| compound | space group | system | method | remark | result |
|---|---|---|---|---|---|
| TaCr2Mo8 | C2/m | on the lattice of TaW2Mo8 | HSE06 | - | DOS near E_F (about ±0.4 eV) 0.440 states/eV per atom |
| Pt2Cu4Al9 | P-3m1 | on the lattice of Ni2Cu4Al9 | r2SCAN | - | DOS near E_F (about ±0.4 eV) 0.217 states/eV per atom |
| FeAg2Se2O6 | R-3m | - | PBEsol | not the ground state | DOS near E_F (about ±0.4 eV) 0.256 states/eV per atom; spin polarisation of the electronic states near the Fermi level -91.81 %; elastic stiffness coefficient c11 151.2 GPa; elastic stiffness coefficient c12 77.84 GPa; elastic stiffness coefficient c13 52.81 GPa; elastic stiffness coefficient c33 87.89 GPa |
| UNi2Ge2 | I4/mmm | +3% biaxial strain in the (100) plane, other dimensions held | HSE06 | - | DOS near E_F (about ±0.4 eV) 0.412 states/eV per atom; largest local spin magnetic moment μ_spin 2.255 μ_B |
| Zr10CrW | P-1 | -0.8% biaxial strain in the (001) plane | HISS | - | DOS near E_F (about ±0.4 eV) 0.913 states/eV per atom |
| Bi4CrTe7 | C2/m | - | r2SCAN | - | DOS near E_F (about ±0.4 eV) 0.171 states/eV per atom; spin polarisation of the electronic states near the Fermi level 84.24 %; largest local spin magnetic moment μ_spin 3.830 μ_B |
| Al6CuRu2 | C2/c | -1.5% uniaxial strain along [010] | LDA | - | DOS near E_F (about ±0.4 eV) 0.469 states/eV per atom |
| Fe12NiPd3 | Pm-3m | on the lattice of Fe12Co3Ni | HSE06 | - | DOS near E_F (about ±0.4 eV) 0.383 states/eV per atom; spin polarisation of the electronic states near the Fermi level -37.72 %; largest local spin magnetic moment μ_spin 3.317 μ_B |
| Pt3TiS3Te4Se | Cm | +2.4% biaxial strain in the (100) plane | HSE06+D3(BJ) | - | DOS near E_F (about ±0.4 eV) 0.189 states/eV per atom |
| Sn4Zn4Ca2SrBa | C2/m | - | WC | doubtful | DOS near E_F (about ±0.4 eV) 0.283 states/eV per atom |
| Pd4Ru3Fe8Mn | P4mm | - | PBEsol | doubtful | DOS near E_F (about ±0.4 eV) 1.081 states/eV per atom; spin polarisation of the electronic states near the Fermi level -12.87 %; Voigt–Reuss–Hill shear modulus 117.6 GPa; Hill-averaged Young's modulus 293.3 GPa; elastic stiffness coefficient c11 407.8 GPa; elastic stiffness coefficient c12 41.20 GPa |
| AlHf7C2N2 | Pmm2 | at 12 GPa | r2SCAN | - | DOS near E_F (about ±0.4 eV) 0.432 states/eV per atom |